Computed values

HSE06@PBE gives a (0001) film of SiO2 (about 7 Å thick, with S for the outermost O) a theoretical minimum vertical band gap of 4.035 eV.
PBEsol predicts that a (110) film of CuGaAl (about 8 Å thick, with Si for the outermost Al) has a vacuum work function of 4.74 eV.
PET-MAD-S 1.6 (machine-learned potential) gives BeGeAs2 (R3m) a lowest zone-centre optic mode frequency (negative when imaginary) of 74.53 cm-1.
PBE gives the neutral point defect Vac_N in Ge₃N₄ (I4̄3d, No. 220) (28-atom cell) a theoretical widest DOS gap near the Fermi level EF of 0.832 eV and a theoretical electronic gap between occupied and empty levels of 0.000 eV.
PET-OMat-S+D3(BJ) (machine-learned potential) gives the neutral point defect Vac_Cd in ordered Cd₀.₂₅Hg₀.₇₅Te (P4̄3m, No. 215) (32-atom cell, from the pure elements) a formation energy E_f of 1.64 eV.
r2SCAN gives Co₃Cu₃Al₂ (R3̄m, No. 166) (remark: doubtful: it includes the strain energy of another functional's geometry) an E_f of -0.10 eV per atom.
PBE+D4 gives a neutral Cd vacancy (site 5 of 5) in Cd5S3Se2 (R3m) (30-atom cell) a theoretical widest DOS gap near the Fermi level EF of 0.763 eV and a theoretical electronic gap between occupied and empty levels of 0.000 eV.
PBE+D3(BJ) gives Sb substituting for Se (site 1 of 3) in In3GaTeSe3 (P3m1) (1 in 12) (remark: doubtful: the moment doesn't fit the electron count, so bands are partly filled on this k-mesh) a total spin moment per cell of 0.557 μ_B and a highest spin magnetic moment among all atomic sites of 0.061 μ_B.
r2SCAN predicts that ordered Si₁.₅Ge₀.₅C(100) (Imm2, No. 44) (8.1 Å film) has an E_vac − E_VBM of 5.36 eV.
PBE gives the point defect Co_Ni (site 2 of 3) in PtNi₃Si₄ (P4mm, No. 99) (16.7% Co) a unit cell dimension a of 3.223 angstrom, a unit-cell edge length c of 9.613 angstrom, a mean dopant-site bond length (CN = 10) of 2.523 angstrom and a relative change in mean atomic volume of -0.791 %.
rVV10 gives the point defect Ag_Cd in CdAs₂ (I4₁22, No. 98) (1 in 8) (remark: doubtful: it includes the strain energy of another functional's geometry) an energy of substitution of 0.91 eV.
HSE06 gives a neutral N vacancy (site 2 of 5) in In2Ga3N5 (Cm) (30-atom cell) (remark: doubtful) a total spin moment per cell of 0.999 μ_B.
MACE-MPA-0+D3(BJ) (machine-learned potential) gives Nb substituting for Zr in ZrSn2S4Se2 (P3m1) (1 in 4) an energy of substitution of 1.88 eV.
PBE gives Ag₂PdSn(001) (Pmmn, No. 59) (10.3 Å film) a vacuum work function of 4.44 eV.
PBEsol predicts that the point defect C_N (site 3 of 5) in ordered Ta₀.₂Nb₀.₈N (Amm2, No. 38) (20% C) has a DOS near EF (about ±0.4 eV) of 0.333 states/eV per atom.
MACE-MPA-0 (machine-learned potential) predicts that Fe₃Ni₂ (C2/m, No. 12) has a volume of 11.6 A^3/atom.